DFT results

bare Pt(111) substrate, ordered monolayer of the alkyne C14H26 (R-C≡CH → RCC* + ½ H2, R = dodecyl), 3.75 molecules/nm², 1 per cell | r2SCAN+rVV10 on rev-vdW-DF2 geometries (remark: not checked against measurements) | reaction energy per molecule relative to the uncoated surface and gas-phase molecules (negative = favorable): -2.49 eV | surface work function prior to functionalisation: 5.84 eV
free-standing (101) slab of tetragonal (P42/nmc) Hf0.5Zr0.5O2 with 5 cation layers, hkl for a 3.6 × 3.6 × 5.2 Å cell, Hf/Zr planes alternating, +4 O (peroxide) per face per 45 Å² | one-shot HSE06 on r2SCAN+rVV10 orbitals and geometries (remark: not checked against measurements; it may have no barrier to the lower form; only metastable; the k-mesh can miss a band edge) | electron affinity (E_vac − EC), higher-E_vac face: 3.57 eV
pristine Ge(001)(2×1), gain peak (mostly the antisymmetric As-H stretch of AsH2 bonded to Ge) in the infrared difference spectrum (after less before, reacting groups only, field normal to the surface, 20 cm-1 line width) of the step AsH3(g) → AsH2* + H* (at the two atoms of one dimer (bare Ge and bare Ge)), 2.6 nm² surface cell | r2SCAN+rVV10 (remark: not checked against measurements; the product may have lower forms) | gain in integrated IR intensity per cell, taken as that of one line of matching height: 4.4 km/mol
hexagonal La2O3 in P-3m1, Al on La's site next to a vacancy of O, charge -1, spin 1/2, on the O site with 4 La at a mean 2.39 Å, about Cs symmetry, nucleus: Al with 3 O at 1.84 to 1.86 Å, part of the defect, 3.93 Å from the atom with the most spin | PBEsol on HSE06 geometries (remark: the isotropic part lacks core polarization) | isotropic component of the aluminum-27 hyperfine interaction: -15.2 MHz | ²⁷Al anisotropic hyperfine constant b (A∥ = a + 2b): 0.37 MHz
zinc-blende GaSb, antimony-site vacancy (V_Sb), μ_tot(q = +1) = 0 μB, μ_tot(q = 0) = 1 μB | hybrid DFT (HSE06) (remark: one charge is never the lowest (negative U); the carrier changes its orbital on the way; one vibration describes it poorly; such barriers missed their lab check, and real ones can be far lower) | Eb,n (classical, CC diagram, q = +1 before capture): 0.02 eV | Marcus activation energy for electron capture by the defect in charge state +1: 0.00 eV | classical barrier to hole trapping by the defect in charge state 0, from configuration-coordinate curves: 0.01 eV | Marcus hole-capture barrier, q = 0: 0.01 eV
zinc-blende Si0.5Ge0.5, manganese at the silicon position (Mn_Si), an ordered alloy, charge -2, spin 5/2, about Td symmetry, nucleus: Mn with 4 Ge at 2.46 Å, part of the defect and with the most spin | PBEsol on HSE06 geometries (remark: not checked against measurements) | e²Qq/h (⁵⁵Mn): 0.00 MHz
amorphous SiO2 with 4.1 OH per nm², reaction O-H* + O-SiMe(OMe)2* → (O)2SiMe(OMe)* + MeOH (later ligand exchange; following O-H* + SiMe(OMe)3 → O-SiMe(OMe)2* + MeOH; the grafted Si is bonded to one O of the surface), 1.45 nm² cell | HSE06-D3(BJ)//r2SCAN+rVV10 (remark: one patch of a glass that a learned potential made) | computed gap between the highest occupied and lowest unoccupied levels of the unreacted thin slab (surface states included): 7.37 eV | highest occupied level of the slab relative to the vacuum level before the reaction: -8.46 eV | lowest unoccupied energy level of the starting slab with respect to vacuum: -1.10 eV | computed band gap of the thin slab at the transition state (surface states included): 6.76 eV | computed thin-slab band gap including surface states after the reaction and removal of any gaseous product: 7.39 eV | energy of the slab's highest occupied state with respect to vacuum after reaction and desorption of any gaseous byproduct: -8.63 eV
anatase TiO2 in I41/amd, #141, magnesium–yttrium defect pair (Mg_Ti–Y_Ti), charge -1, atom: Y with 6 O at 2.12 to 2.27 Å, part of the defect | r2SCAN ΔSCF (remark: such values missed their lab check, which had only other elements) | Y 3d core-level binding energy shift relative to substitutional Y on the Ti site in charge state -1: 0.78 eV | Y 3d initial-state CLS vs. Y_Ti (q = -1): 0.82 eV | final-state component of the Y 3d CLS (vs. Y_Ti with q = -1): -0.04 eV
wurtzite GaN in P63mc, Mg on Ga's site next to interstitial F, charge -1, spin 1/2, about Cs symmetry, nucleus: Mg with 1 F at 1.85 Å and 3 N at 2.00 to 2.04 Å, part of the defect, 2.88 Å from the atom with the most spin | PBEsol on HSE06 geometries | e²qQ/h for ²⁵Mg: 21.9 MHz | site spin magnetisation (Voronoi-cell integration): 0.003 electrons
the gas-phase dissociation ScEt2(NH2)⁺ → ScEt2 + NH2⁺ | ωB97M-V//ωB97X-D3(BJ) (remark: not checked against measurements) | reaction energy for dissociation at 0 K: 8.29 eV
4H-SiC in P63mc, #186, aluminum at the silicon position paired with vanadium at the silicon position, 4H, Q = 0, Si–C bonds of 1.89–1.90 Å (4 bonds) at one Si site and 1.88–1.89 Å (4 bonds) at the other | DFT (r2SCAN) (remark: such values missed their lab check) | initial-state C 1s core-level binding energy shift relative to the pristine crystal for an atom 1.2 Å from the defect center: -0.02 eV | C 1s BE(defective) − BE(pristine), initial state only, 2-atom mean for the lower-valued of 2 kinds of site at 2.5 Å from the defect centre: -0.69 eV | initial-state C 1s core-level binding energy shift relative to the pristine crystal, averaged over 2 atoms at 2.5 Å from the defect center (higher value of 2 inequivalent site types at that distance): 0.27 eV | Si 2p binding-energy shift from the defect-free crystal in the initial-state approximation (average of 2 atoms 2.7 Å from the defect center): 0.00 eV | initial-state C 1s core-level binding energy shift relative to the pristine crystal for an atom 3.3 Å from the defect center: 0.29 eV | initial-state C 1s core-level binding energy shift relative to the pristine crystal for an atom 3.4 Å from the defect center: -0.63 eV
InGaZnO4 (amorphous), reaction Ga-O + NH3 → Ga-NH2 + H-O of one molecule with one Ga-O bond, for cleavage of one typical Ga–O bond of length 1.84 Å, Ga center bound to 4 O, departing O bound to 2 Ga and 1 Zn, angles at O of 115° and 122° to the bond | r2SCAN on r2SCAN+rVV10 geometries (remark: the same calculation in r2SCAN+rVV10 missed its lab check on reaction energies; a learned potential made the glass; other bonds change too; the search is unsure in glasses with a metal; the attacked bond doesn't fully break; includes a lasting rearrangement of the glass) | reaction energy ΔE referenced to the isolated molecule and the bare glass, negative if favorable: 1.81 eV
single Co adatom on the Al(111) surface alloy with 25 at.% Mo in the outermost layer | transition-state theory on PBEsol (remark: not checked against measurements; the adatom is metastable, as it's lower once it enters or rearranges the surface; the adatom is partly embedded, or the surface buckles under it; functionals disagree on its spin; the added element's arrangement is assumed; the prefactor is assumed, and may be tenfold off) | rate per path of the adatom exchange mechanism with a surface-layer atom at 25 °C: 1.3e+09 s⁻¹ | rate per path of the adatom exchange mechanism with a surface-layer atom at 100 °C: 7.2e+09 s⁻¹ | rate per path of the adatom exchange mechanism with a surface-layer atom at 250 °C: 5e+10 s⁻¹ | rate per path of the adatom exchange mechanism with a surface-layer atom at 400 °C: 1.5e+11 s⁻¹
HF-modified (0.9 nm⁻²) reconstructed a-Al2O3 surface with OH, recoil ejection of F from the surface, PKA: F with 1 F–Al bond to the surface, depth from topmost atom: 0.72 Å, direction: outward normal, cell: 1.11 nm², temperature: 0 K | HSE06 on r2SCAN geometries (remark: not checked against measurements; a learned potential made the glass) | E_removal (neutral F to infinite separation, unrelaxed): 6.99 eV
the gas-phase dissociation Mo(CO)5(py) → Mo(CO)4(py) + CO, py: pyridine | r2SCAN-D4//ωB97X-D3(BJ) (remark: not checked against measurements) | bond cleavage energy at 0 K: 1.67 eV
Al vacancy near the interface of SiO2 on the polar faces of Al0.25Ga0.75N, site 3.1 Å inside Al0.25Ga0.75N from interface 1, where the metal face (0001) of Al0.25Ga0.75N meets SiO2, with 4 N nearest neighbours | TASK (remark: one site in one model; includes a wider rearrangement of the stack; not converged with the cell's size; the same calculation in HSE06 missed its lab check) | Hubbard U of the defect level, U_eff, with q = -2 as the middle charge state: 0.36 eV
In-Ga-O in the amorphous phase (In:Ga at. ratio 1:1), O atom (bonded to 4 In at 2.15 to 2.30 Å), melt-quench model no. 7, without defects | LAK on r2SCAN geometries (remark: such values missed their lab check; a learned potential made the glass) | oxygen-17 quadrupolar coupling C_Q: 2.58 MHz
Zn substituted at the Hf position in non-crystalline Hf41Si11N48, unweighted average over sites | RPBE on r2SCAN geometries (remark: not checked against measurements; a learned potential made the glass; only 2 sites gave a value; sites were chosen for an easy hop of the host's atom) | migration energy for exchange with a neighbouring Hf vacancy: 0.23 eV
the reaction CH2C* → CH2* + C* on Al/Ru-terminated RuAl(110) | r2SCAN+rVV10//rev-vdW-DF2 (remark: the same calculation in rev-vdW-DF2 missed its lab check; the slab's lower magnetic state isn't used) | ETS − EIS, with the adsorbed reactant as initial state: 1.66 eV
amorphous mixed oxide of indium, gallium and zinc in the atomic proportions 1:2:1, In atom (bonded to 5 O at 2.07 to 2.29 Å), melt-quench model no. 8, without defects | LAK on r2SCAN geometries (remark: such values missed their lab check, which had only other elements; a learned potential made the glass) | indium-115 quadrupolar coupling C_Q: 367 MHz
Hf0.5Zr0.5O2/SiO2/(001) Si heterostructure, O atom (bonded to 2 Si at 1.60 to 1.62 Å with an angle of 131°; 5.0 Å from the defect's centre; 2.5 Å into the amorphous SiO2 from the SiO2/Hf0.5Zr0.5O2 interface nearest the channel's lower face) at an O vacancy (charge +2; 0.9 Å into the amorphous Hf0.5Zr0.5O2 from the SiO2/Hf0.5Zr0.5O2 interface nearest the channel's lower face) in a stack | r2SCAN ΔSCF on HSE06 geometries (remark: atoms' shifts narrowly missed their lab check; one small model of the interface; includes a wider rearrangement of the stack; atoms move off their sites) | O 1s core-level shift (CLS) referenced to the mean binding energy within the a-SiO2 on the channel's upper side in the absence of the defect: -0.01 eV
c-In2O3, cadmium at the indium position (Cd_In), charge +1, spin 1, on the In site with 6 O at a mean 2.19 Å, about C2 symmetry, nucleus: In with 6 O at 2.12 to 2.29 Å, 2.29 Å from the atom with the most spin, mean of 2 alike | DD-PBE0 on HSE06 geometries (remark: a lower, rearranged state exists; the isotropic part lacks core polarization) | indium-115 isotropic HFC constant: -29.7 MHz | anisotropic ¹¹⁵In hyperfine interaction constant b (A∥ = a + 2b): -0.79 MHz
otherwise bare AlN(10-10) surface, reaction SiH2Cl2(g) + NH2* → NH(SiH2Cl)* + HCl(g) (exchange with a surface group; the two bonds swap partners) at a surface Al atom, one N neighbour carrying H, 1.23 nm² slab cell | RPBE//r2SCAN+rVV10 (remark: not checked against measurements; the reference surface relaxed to a lower form; the surface rearranged as it relaxed) | reactant adsorption energy (negative if bound): -2.02 eV | ΔE_rxn (separated reactants → separated products): 0.45 eV
adsorbed CoCl2 on CoSi(100) (mixed Co/Si termination, I precoverage 5.1 nm⁻²), supercell area of 1.17 nm² | rev-vdW-DF2 (remark: the layer rearranges into a higher form than its reference, and a lower one may exist; the search may have missed a lower arrangement of the layer) | minimum adsorbate–surface Co–Si distance: 2.26 angstrom | shortest bond from adsorbate Co to surface Co: 2.68 angstrom | minimum adsorbate–surface Cl–Co distance: 2.20 angstrom | longest Co-Cl bond length in the adsorbate: 2.29 angstrom